| crystal | space group | system | theory | remark | result |
|---|---|---|---|---|---|
| (2×1) Si(001) with H termination everywhere else | - | band of the Sb-H stretch of SbH2 bonded to Ge (2 modes per cell) at the reacting site after the step SbH3(g) → SbH2* + H* (at the two atoms of one dimer (bare Ge and bare Ge)), lateral cell size 2.4 nm² | r²SCAN+rVV10 | the product may have lower forms | harmonic wavenumber (intensity-weighted mean) 1930 cm-1; anharmonic wavenumber (Morse estimate) 1857 cm-1; harmonic wavenumber with D in place of H 1370 cm-1 |
| hydroxylated m-HfO₂(1̄11) with 2.3 terminal and 2.3 bridging OH groups per nm² | - | band of the rock of CH3 bonded to N (the 3rd highest in wavenumber of 3 such; 2 modes per cell) at the reacting site after the step O-H* + SiMe2(NMe2)2 → O-SiMe2(NMe2)* + HNMe2, lateral cell size 1.3 nm² | r²SCAN+rVV10 | such values missed their lab check in r2SCAN+rVV10; the product may have lower forms | harmonic wavenumber (intensity-weighted mean) 1116 cm-1; harmonic wavenumber with D in place of H 942 cm-1 |
| 4H-silicon carbide | - | oxygen–nitrogen defect pair (Oᵢ–N_C), 4H polytype, charge -1, Cs symmetry, local vibrational mode: the 2nd highest of 2 found about its light atoms, mostly of atoms other than the defect's O and N, in a phonon gap | HSE06 at r²SCAN's lattice | its lab check passed, but had no case like this; further local modes may be missing | harmonic wavenumber 668 cm-1 |
| α-quartz silicon dioxide | - | sodium–carbon defect pair (Naᵢ–C_Si), charge +1, C1 symmetry, local vibrational mode: the highest of 5, in a phonon gap | DFT-r2SCAN | its lab check passed, but had no case like this | harmonic wavenumber 1022 cm-1; harmonic wavenumber (¹³C in place of ¹²C at the defect's C) 1016 cm-1; harmonic wavenumber (¹⁸O in place of ¹⁶O at a nearby O) 1009 cm-1 |
| hydroxylated α-Al₂O₃(0001) slab bearing 15.3 bridging OH per square nanometer of surface | - | band of the Si-H stretch of SiH2 bonded to Cl and O (2 modes per cell) at the reacting site after the step O-H* + SiH2Cl2 → O-SiH2Cl* + HCl, lateral cell size 1.4 nm² | rev-vdW-DF2 | such values missed their lab check in r2SCAN+rVV10; the product may have lower forms | harmonic wavenumber (intensity-weighted mean) 2154 cm-1 |
| β-phase Si₃N₄ (0001) surface with areal densities of 6.0 NH₂/nm² and 6.0 NH/nm² | - | band of the Mo-N stretch of N bonded to Mo and Si (mixed with the twist of NH2 bonded to two Si; one mode per cell) at the reacting site after the step N-H* + MoCl5 → N-MoCl4* + HCl, lateral cell size 1.5 nm² | DFT-PBEsol | such values missed their lab check in r2SCAN+rVV10; the product may have lower forms | harmonic wavenumber 1056 cm-1 |
| gaseous GaCl2Br⁻ | - | doublet, anion of: bromodichlorogallium | ωB97X-D3(BJ) | - | harmonic wavenumber (mode 1 of 6 in ascending order) 88 cm-1; harmonic wavenumber (mode 2 of 6 in ascending order) 100 cm-1; harmonic wavenumber (mode 3 of 6 in ascending order) 132 cm-1; harmonic wavenumber (mode 4 of 6 in ascending order) 244 cm-1; harmonic wavenumber (mode 5 of 6 in ascending order) 328 cm-1; harmonic wavenumber (mode 6 of 6 in ascending order) 338 cm-1 |
| zinc-blende gallium(III) arsenide | - | hydrogen–silicon defect pair (Hᵢ–Si_Ga), charge 0, C3v symmetry, local vibrational mode: the 2nd highest of 3, a bend or wag of H across its bond to Si, 2-fold degenerate | HSE06 at r²SCAN's lattice | - | harmonic wavenumber (64-site cell, one k-point) 894 cm-1 |
| disilicon dinitride oxide | Cmc2₁ | hydrogen–fluorine defect pair (Hᵢ–F_O), charge -2, C1 symmetry, local vibrational mode: the only one, mainly a stretch of Si-H | DFT-r2SCAN | the structure may be metastable in r2SCAN | harmonic wavenumber 1792 cm-1; harmonic wavenumber (D in place of the defect's H) 1286 cm-1 |
| wurtzite gallium(III) nitride | P6₃mc | hydrogen–germanium defect pair (Hᵢ–Ge_Ga), charge 0, Cs symmetry, local vibrational mode: the 3rd highest of 3 | DFT-r2SCAN | - | harmonic wavenumber 1272 cm-1; harmonic wavenumber (D in place of the defect's H) 936 cm-1 |
| (NH₂ + H)/AlN(101̄0) at full coverage (one NH₂ atop each surface Al, one H atop each surface N) | - | band of the twist of NH2 bonded to Al and Hf (mixed with the bend of NH bonded to three Al; wag of NH2 bonded to Al and Hf; one mode per cell) at the reacting site after the step N-H* + HfCl4 → N-HfCl3* + HCl, lateral cell size 0.9 nm² | r²SCAN+rVV10 | noisy force constants; the product may have lower forms | harmonic wavenumber 859 cm-1 |
| otherwise H-covered Ge(110) | - | band of the scissor of SiH2 bonded to C and Ge (one mode per cell) at the reacting site after the step SiH3CH3(g) → SiH2CH3* + H* (at two bonded surface atoms (bare Ge and bare Ge)), 1.4 nm² cell | DFT-PBEsol | the product may have lower forms | harmonic wavenumber 876 cm-1 |
| bixbyite In2O3 | Ia-3 | interstitial H next to interstitial O, charge +1, C1 symmetry, local vibrational mode: the 2nd highest of 4, a bend or wag of H across its bond to O | HSE06 at r²SCAN's lattice | - | harmonic wavenumber (80-site cell, one k-point) 1355 cm-1 |